## Cu₂Mg₃Pd in P4/mmm
r2SCAN results
reflectance at a wavelength of 450 nm: 67 %
reflectance at a wavelength of 550 nm: 79 %
reflectance at a wavelength of 633 nm: 72 %
reflectance at a wavelength of 650 nm: 75 %

## Nb2CrB2 in P4/mbm
r2SCAN results
reflectance at a wavelength of 450 nm: 51 %
reflectance at a wavelength of 550 nm: 55 %
reflectance at a wavelength of 633 nm: 55 %
reflectance at a wavelength of 650 nm: 55 %

## Pt₄Ru₅ in I4/mmm
r2SCAN results
reflectance at a wavelength of 450 nm: 74 %
reflectance at a wavelength of 550 nm: 77 %
reflectance at a wavelength of 633 nm: 79 %
reflectance at a wavelength of 650 nm: 79 %

## Cu₃In in Pmmn
r2SCAN results
reflectance at a wavelength of 450 nm: 42 %
reflectance at a wavelength of 550 nm: 53 %
reflectance at a wavelength of 633 nm: 87 %
reflectance at a wavelength of 650 nm: 89 %

## IrSi₃Sr₂ in Fmmm
r2SCAN results
reflectance at a wavelength of 450 nm: 38 %
reflectance at a wavelength of 550 nm: 41 %
reflectance at a wavelength of 633 nm: 51 %
reflectance at a wavelength of 650 nm: 52 %

## Bi2Te3-type diindium tritelluride in R3̄m
r²SCAN+rVV10 results
reflectance at a wavelength of 450 nm: 51 %
reflectance at a wavelength of 550 nm: 44 %
reflectance at a wavelength of 633 nm: 41 %
reflectance at a wavelength of 650 nm: 42 %

## AgMg₅Pt₄ in P4/mmm
r2SCAN results
reflectance at a wavelength of 450 nm: 63 %
reflectance at a wavelength of 550 nm: 67 %
reflectance at a wavelength of 633 nm: 70 %
reflectance at a wavelength of 650 nm: 70 %

## HfWAl6 in P4/mmm
r2SCAN results
reflectance at a wavelength of 450 nm: 57 %
reflectance at a wavelength of 550 nm: 50 %
reflectance at a wavelength of 633 nm: 52 %
reflectance at a wavelength of 650 nm: 53 %

## CaCu₃Pt₂ in P6/mmm
r2SCAN results
reflectance at a wavelength of 450 nm: 47 %
reflectance at a wavelength of 550 nm: 54 %
reflectance at a wavelength of 633 nm: 59 %
reflectance at a wavelength of 650 nm: 60 %

## AlNi₄Si₃Zr₂ in P4̄m2
r2SCAN results
reflectance at a wavelength of 450 nm: 44 %
reflectance at a wavelength of 550 nm: 43 %
reflectance at a wavelength of 633 nm: 47 %
reflectance at a wavelength of 650 nm: 47 %

## TiVMoRh in P4mm
r2SCAN results
reflectance at a wavelength of 450 nm: 56 %
reflectance at a wavelength of 550 nm: 64 %
reflectance at a wavelength of 633 nm: 68 %
reflectance at a wavelength of 650 nm: 69 %

## Ni₂YZn₁₀ in Fmmm
r2SCAN results
reflectance at a wavelength of 450 nm: 58 %
reflectance at a wavelength of 550 nm: 61 %
reflectance at a wavelength of 633 nm: 63 %
reflectance at a wavelength of 650 nm: 63 %

## AgAsSe₂ in P4mm
r2SCAN results
reflectance at a wavelength of 450 nm: 52 %
reflectance at a wavelength of 550 nm: 58 %
reflectance at a wavelength of 633 nm: 61 %
reflectance at a wavelength of 650 nm: 61 %

## AsSeY in I4/mmm
r2SCAN results
reflectance at a wavelength of 450 nm: 23 %
reflectance at a wavelength of 550 nm: 35 %
reflectance at a wavelength of 633 nm: 52 %
reflectance at a wavelength of 650 nm: 54 %

## FeNbRuSn in F4̄3m
r2SCAN results
reflectance at a wavelength of 450 nm: 54 %
reflectance at a wavelength of 550 nm: 50 %
reflectance at a wavelength of 633 nm: 53 %
reflectance at a wavelength of 650 nm: 53 %

## Bi₂In₂K₃ in Immm
r²SCAN+rVV10 results
reflectance at a wavelength of 450 nm: 37 %
reflectance at a wavelength of 550 nm: 31 %
reflectance at a wavelength of 633 nm: 32 %
reflectance at a wavelength of 650 nm: 33 %

## HfCuAg in P4/nmm
r2SCAN results
reflectance at a wavelength of 450 nm: 48 %
reflectance at a wavelength of 550 nm: 53 %
reflectance at a wavelength of 633 nm: 52 %
reflectance at a wavelength of 650 nm: 52 %

## La₃Ru₂Zn in P4/mmm
r2SCAN results
reflectance at a wavelength of 450 nm: 55 %
reflectance at a wavelength of 550 nm: 55 %
reflectance at a wavelength of 633 nm: 56 %
reflectance at a wavelength of 650 nm: 56 %

## PdPtB in P2/m
r2SCAN results
reflectance at a wavelength of 450 nm: 44 %
reflectance at a wavelength of 550 nm: 47 %
reflectance at a wavelength of 633 nm: 49 %
reflectance at a wavelength of 650 nm: 49 %

## AgGe₂MgSr in I4̄m2
r2SCAN results
reflectance at a wavelength of 450 nm: 46 %
reflectance at a wavelength of 550 nm: 45 %
reflectance at a wavelength of 633 nm: 41 %
reflectance at a wavelength of 650 nm: 41 %

## Ni2PdSi2 in C2/m
r2SCAN results
reflectance at a wavelength of 450 nm: 45 %
reflectance at a wavelength of 550 nm: 52 %
reflectance at a wavelength of 633 nm: 52 %
reflectance at a wavelength of 650 nm: 51 %

## AlIrRuV in F4̄3m
r2SCAN results
reflectance at a wavelength of 450 nm: 55 %
reflectance at a wavelength of 550 nm: 57 %
reflectance at a wavelength of 633 nm: 57 %
reflectance at a wavelength of 650 nm: 57 %

## La4RhSe2S in P2/m
r²SCAN+rVV10 results
reflectance at a wavelength of 450 nm: 34 %
reflectance at a wavelength of 550 nm: 24 %
reflectance at a wavelength of 633 nm: 30 %
reflectance at a wavelength of 650 nm: 31 %

## SbSc₂Se in P6̄m2
r2SCAN results
reflectance at a wavelength of 450 nm: 32 %
reflectance at a wavelength of 550 nm: 34 %
reflectance at a wavelength of 633 nm: 35 %
reflectance at a wavelength of 650 nm: 35 %